At the GGA-PBEsol level, C15 V₂Ta in Fd-3m, no. 227 shows a heat of formation of -0.11 eV per atom.

According to r²SCAN, SiS₂ in P3₂21, no. 154 (at 1.5 GPa) has a volume change of -3.629 %.